Simulation summary

Zr2NbGe2 (#127); r²SCAN; lowest intraband plasma frequency over all polarization directions 3.21 eV; largest plasma energy ħω_p along any direction 3.57 eV; plasma frequency along the a axis 3.57 eV; plasma frequency along the b axis 3.57 eV; ħω_p,c 3.21 eV; root-mean-square Fermi speed ⟨v_F²⟩^(1/2) 4.79 10⁵ m/s
Ti2TaC2N (P63/mmc); r²SCAN; lowest intraband plasma frequency over all polarization directions 1.84 eV; largest plasma energy ħω_p along any direction 2.58 eV; plasma frequency along the a axis 2.58 eV; plasma frequency along the b axis 2.58 eV; ħω_p,c 1.84 eV; root-mean-square Fermi speed ⟨v_F²⟩^(1/2) 3.95 10⁵ m/s
Y2Co3Si6 (P-3m1); r²SCAN; lowest intraband plasma frequency over all polarization directions 2.09 eV; largest plasma energy ħω_p along any direction 4.02 eV; plasma frequency along the a axis 4.02 eV; plasma frequency along the b axis 4.02 eV; ħω_p,c 2.09 eV; root-mean-square Fermi speed ⟨v_F²⟩^(1/2) 4.77 10⁵ m/s
TaW4 (#87); r²SCAN; lowest intraband plasma frequency over all polarization directions 6.55 eV; largest plasma energy ħω_p along any direction 6.66 eV; plasma frequency along the a axis 6.55 eV; plasma frequency along the b axis 6.55 eV; ħω_p,c 6.66 eV; root-mean-square Fermi speed ⟨v_F²⟩^(1/2) 8.71 10⁵ m/s